DFT results

According to HSE06 on r2SCAN geometries, an O vacancy (charge +1; the missing O was bonded to 2 In and 1 Zn; nearest metals In at 2.0 Å, In at 2.0 Å, Zn at 2.2 Å, Zn at 3.1 Å and Ga at 3.1 Å) in low-density a-InGaZnO<sub>4</sub> (ρ = 5.24 g/cm³) (remark: not checked against measurements; a learned potential made the glass; this form is never the stable one in HSE06) has a standard deviation of the whole ESR pattern from In, Ga and H hyperfine splittings of 363.9 mT, a standard deviation of the whole ESR pattern from In, Ga and H hyperfine splittings (without the nucleus that adds most) of 103.0 mT and a participation ratio of the spin (as a share of a cell of about 170 atoms) of 0.045.